DFT results

Calculations on the (010) face of Zr6FeCo5 in No. 65 (13.3-Å-thick slab) with HISS yield a theoretical band gap Eg of 0.0 eV.

With DD-r2SCANH, we obtain for ScGa2F9 in P-3m1 a theoretical band gap Eg of 12.0 eV.

With HISS, we obtain for Y2IrSi2 in No. 12 a theoretical band gap Eg of 0.0 eV.

With r2SCAN, we obtain for TaWCo3 in No. 9 a theoretical band gap Eg of 0.0 eV.

Calculations on the (010) face of K2AuAgO4 in No. 38 (6.4-Å-thick slab) with HSEsol yield a theoretical band gap Eg of 1.5 eV.

Calculations on Ir2In3 in No. 164 with HSE06 yield a theoretical band gap Eg of 0.0 eV.

With HISS, we obtain for Lu2TlF7 in No. 65 a theoretical band gap Eg of 7.0 eV.

Calculations on MgH2OCl2 in No. 62 with HSE06 yield a theoretical band gap Eg of 6.9 eV.

With HSEsol, we obtain for YScPt2 in No. 225 a theoretical band gap Eg of 0.0 eV.

With HSE06, we obtain for the (100) surface of Pt2CuIn in I4/mmm (4.0 Å film) a theoretical band gap Eg of 0.0 eV.

With HISS, we obtain for Au2Ag7 in P-31m a theoretical band gap Eg of 0.0 eV.

With r2SCAN, we obtain for the (001) face of In2Te in No. 12 (12.4-Å-thick slab) a theoretical band gap Eg of 0.0 eV.

With TASK, we obtain for PbCdOCl2 in No. 14 a theoretical band gap Eg of 4.9 eV.

Calculations on the (010) face of SrY2Te4 in No. 63 (14.2-Å-thick slab) with r2SCAN (remark: doubtful: the gap is so narrow that the bands may be crossed or inverted) yield a theoretical band gap Eg of 0.1 eV.

With HISS, we obtain for Lu12AsPS8 in No. 38 a theoretical band gap Eg of 0.0 eV.

With HSE06, we obtain for the (010) surface of Cs2TeO2F4 in C2/m (9.4 Å film) a theoretical band gap Eg of 5.1 eV.